Calculated properties

PBEsol+D3 predicts that a 2D sheet of SbBiSeTe2 (2L, θ = 180°, Te atop Te) (remark: doubtful) has an IP of 4.9 eV. LDA predicts that a 2D sheet of PtSSe (180°-twisted bilayer, Se-on-S stacking) (remark: doubtful) has an IP of 6.4 eV. rSCAN predicts that a 2D sheet of HfSSe (bilayer, 0° twist, S atop S) (remark: doubtful) has an IP of 6.1 eV. HSE06 gives a 2D sheet of CdF2 (bilayer, 0° twist, F atop F) an IP of 10.4 eV. r2SCAN gives a 2D sheet of ZrSeTe (180°-twisted bilayer, Te-on-Zr stacking) (remark: doubtful: the smearing may have much effect on the result) an IP of 5.6 eV. LDA predicts that a 2D sheet of GaS has an IP of 6.4 eV. PBE+D3(BJ) predicts that a sheet of Bi2Te2S (two layers, turned 180°, Te over S) (remark: doubtful) has an IP of 5.1 eV. HSEsol gives a 2D sheet of ZrS2 (parallel-stacked bilayer, S on top of Zr) an IP of 7.0 eV. PBE+D3(BJ) gives a 2D sheet of ordered In0.5Ga0.5Se (180°-twisted bilayer, Se-on-In stacking) (remark: doubtful) an IP of 5.8 eV. PBE+D3(BJ) predicts that a 2D sheet of SnO2 (two stacked monolayers, same orientation, oxygen above deeper-lying oxygen) has an IP of 8.3 eV. PBE predicts that a 2D sheet of WTe2 (two monolayers stacked with a 180° twist, tellurium over hollow sites) has an IP of 4.7 eV. LDA gives a 2D sheet of PtSe2 an IP of 5.9 eV. HSE06 gives a 2D sheet of TiSe2 (bilayer, 0° twist, Se atop Se) an IP of 6.5 eV. HSE06@PBE predicts that a 2D sheet of ordered In0.5Ga0.5S (remark: doubtful) has an IP of 7.1 eV. LDA predicts that a 2D sheet of InS (180°-twisted bilayer, S-on-In stacking) has an IP of 6.3 eV. vdW-DF-cx gives a 2D sheet of GaSe an IP of 5.8 eV.